DFT results

Compound & Theory & Average Sb Born effective charge Z* [e] & Average Se Born effective charge Z* [e] \\
\hline
a-Sb–Se (17 at.% Sb and 83 at.% Se) & r2SCAN+rVV10 & 2.54 & -0.52 \\
a-Sb–Se (32 at.% Sb and 68 at.% Se) & r2SCAN+rVV10 & 3.01 & -1.42 \\